Computed values

Pca2_1 HfO2 (011) slab in vacuum (8 cation layers), polar axis c, at +3% biaxial strain, with 1 × (OH⁻ added on the positive face and H⁺ added on the negative face) per 39 Å² cell | HSE06 on r2SCAN+rVV10 geometries (remark: not checked against measurements; sensitive to the arrangement of H) | vacuum level at the polarization's positive face minus that at its negative face 1.99 eV
Pca2_1 ZrO2 (111) slab in vacuum (3 cation layers), polar axis c, with 4 × (O replaced by 2 F) on each face per 46 Å² cell | HSE06 on r2SCAN+rVV10 geometries (remark: not checked against measurements; it may have no barrier to the lower form; only metastable) | vacuum level at the polarization's positive face minus that at its negative face -0.58 eV | change in ionisation energy from the bare film (from the bulk band edge, mean of both faces) 2.41 eV